First-principles data

Within GGA-PBEsol, marcasite-type CrSb2 is found to have an enthalpy of formation of 0.1 eV per atom.